First-principles data

ZnGe₂Br₆ (C2/c) | r²SCAN+rVV10 | DOS-weighted average of E − E_VBM over occupied Br 4p states -2.40 eV
Fr₂MnF₅ (P4/mmm) | HSE06 | max abs(m) in Mn atomic spheres 3.30 Bohr magnetons
NaLi₂Bi₃S₆ (C2/m) | r2SCAN | shortest Li–S distance 2.68 Å | shortest Bi–S distance 2.73 Å | shortest Na–S distance 2.85 Å
CrRu5Si4 (P4/mmm) | r2SCAN | electric field gradient Vzz at Cr 1.88 ×10²¹ V/m² | EFG asymmetry parameter η at the Cr site 0.00 | absolute value of the nuclear quadrupole coupling constant of chromium 6.81 MHz | maximum chromium nuclear quadrupole resonance (NQR) frequency 3.40 MHz
Li₄(OH)₃I (P2₁/m) | r2SCAN | mean atoms-in-molecules (AIM) basin volume for Li 3.3 Å^3 | mean atoms-in-molecules (AIM) basin volume for O 21.0 Å^3 | mean atoms-in-molecules (AIM) basin volume for H 3.4 Å^3 | mean atoms-in-molecules (AIM) basin volume for I 59.1 Å^3
Y₂RuGa₃ (R3̄m) | r2SCAN | real part of the relative permittivity at 633 nm 0.55 | imaginary part of the dielectric function at 633 nm 19
Y₄Mg₃Ir (P4/mmm) | r2SCAN | total spin moment M_spin with spin–orbit coupling (SOC) 0.43 μB per formula unit
K₂CuMgCl₅ (Cmc2₁) | r²SCAN+rVV10 | conduction-band effective mass 0.42 mₑ